DFT results

| formula | system | method | remark | result |
|---|---|---|---|---|
| conversion of adsorbed CH₃CH₂C(O)CHCCC and adsorbed oxygen into adsorbed CH₃CHC(O)CHCCC and adsorbed OH on Ir(211) | - | optB88-vdW//rev-vdW-DF2 | not checked against measurements | reaction energy with each species adsorbed separately -0.02 eV |
| elementary step CCH₂CHC* + * → CCHCHC* + H* on Ru(0001) | - | rev-vdW-DF2 | not checked against measurements | reaction energy with each species adsorbed separately -0.41 eV |
| MoCl₅* + SiCl₃* → MoCl₄* + SiCl₄* on tetragonal MoSi₂(112) (Si termination) | - | r2SCAN+rVV10//rev-vdW-DF2 | this method puts whole depositions too far uphill | reaction energy with each species adsorbed separately 0.91 eV |
| amorphous Si3N4 with 4.3 NH2 and 4.3 NH per nm² | reaction [C4H10O3Si]H* + Hf(NMe2)4 → [C4H10O3Si]Hf(NMe2)3* + HNMe2 (Hf(NMe2)4 = tetrakis(dimethylamido)hafnium) at a full inhibitor layer of butyltrihydroxysilane (bound by Si(nBu)(OH)3 + NH2* → SiC4H11O3* + NH3; 3.4 per nm²), less one molecule per cell,, 1.16 nm² cell | HSE06-D3(BJ)//r2SCAN+rVV10 | not checked against measurements; its edge-sharing tetrahedra may be unusually reactive; one patch of a glass that a learned potential made; the reference layer relaxed to a lower form; the separated products may be too high; the slab has a lower form | energy of the separated products relative to the separated reactants -1.23 eV |
| H atom transfer from adsorbed Si₂H₆ to the Si-terminated C54-TiSi₂(111) surface, leaving SiH₃SiH₂* | - | RPBE//rev-vdW-DF2 | not checked against measurements | reaction energy with each species adsorbed separately -0.34 eV |
| Si(100) 2×1 with both atoms of every dimer bearing one H | etch step (*Si)SiH3 + H(g) → *Si• + SiH4(g) (H• breaking the last Si-Si back bond; once the site has reacted with 2 H2), 1.18 nm² cell | HSE06-D3(BJ)//r2SCAN+rVV10 | not checked against measurements | net reaction energy including product desorption, relative to the separated reactants -1.16 eV; reaction energy from the separated reactants to the adsorbed products, before desorption -1.53 eV; product desorption energy 0.36 eV |
| amorphous SiO2 with 4.1 OH per nm², carrying the product of O-H* + Mo(PhEt)2 → O-Mo(PhEt)(PhEt·H)* | reaction Mo(PhEt)(PhEt·H)* + H2 → Mo(PhEt·H)(H2)* + PhEt (with the co-reactant's H-H bond parted), 1.45 nm² cell | ωB97M-V//r2SCAN+rVV10 | not checked against measurements; one patch of a glass that a learned potential made; the precursor's own reaction is doubtful; the slab has a lower form | overall reaction energy, separated reactants to separated products (annealed surface) 1.64 eV |
| W(110) (clean surface) | reaction [C2H3N3]* + Mo(CO)6 → [C2H3N3]Mo(CO)5* + CO at a full inhibitor layer of 1,2,4-triazole (bound by triazole → C2H3N3*; 2.7 per nm²), 1.48 nm² cell | optB88-vdW//r2SCAN+rVV10 | not checked against measurements | energy of the adsorbed products relative to the separated reactants -1.75 eV; energy of the separated products relative to the separated reactants -0.17 eV |
| the reaction NbCp(CO)4* → NbCp(CO)3* + CO* on Si-terminated NbSi2(10-12) | - | optB88-vdW//rev-vdW-DF2 | this method puts whole depositions too far uphill; the surface itself rearranges | reaction energy with each species adsorbed separately -1.44 eV |
| clean GaN (112̄0) facet | reaction In (adatom) + Ga (top layer) → In (top layer) + Ga (adatom) (an adatom's exchange into the top layer), 1.14 nm² cell | RPBE//r2SCAN+rVV10 | not checked against measurements | net energy change on reaction, ΔE 1.22 eV |
| Cu(111) (clean surface) | reaction HfCl4 → HfCl3* + Cl* at a full inhibitor layer of pivalic acid (bound by tBuCOOH → C5H9O2* + ½ H2; 3.4 per nm²), 1.48 nm² cell | optB88-vdW//r2SCAN+rVV10 | not checked against measurements; the inhibitors move aside, over an unknown barrier | energy of the adsorbed products relative to the separated reactants -1.06 eV |
| reaction Hf(CH3NCH2)(N(CH3)2)* → Hf(N(CH3)2)* + CH3NCH2* on Hf/N-terminated HfN(100) | - | r2SCAN+rVV10//rev-vdW-DF2 | this method puts whole depositions too far uphill; the program warned about an electronic state | reaction energy with each species adsorbed separately 1.28 eV |
| the reaction P2* → 2 P* on Si-terminated PtSi(011) (axes b < a < c) | - | rev-vdW-DF2 | not checked against measurements | reaction energy with each species adsorbed separately 0.60 eV |
| elementary step CH₄* + * → CH₃* + H* on Mo(110) | - | rev-vdW-DF2 | not checked against measurements | reaction energy with each species adsorbed separately -0.81 eV |
| bare Co(0001) | reaction Mo(MeCp)(CO)2(NO) → O* + C8H7MoNO2* (Mo(MeCp)(CO)2(NO) = dicarbonyl(methylcyclopentadienyl)(nitrosyl)molybdenum), 0.84 nm² cell | optB88-vdW//r2SCAN+rVV10 | not checked against measurements; other bonds change too | adsorbed-product state energy with respect to the isolated reactants (with annealing of the surface) -5.09 eV |
| decomposition of chemisorbed or physisorbed CH₂N to surface-bound CH₂ and N on Al/Ir-terminated IrAl(110) | - | RPBE//rev-vdW-DF2 | not checked against measurements | reaction energy with each species adsorbed separately 0.91 eV |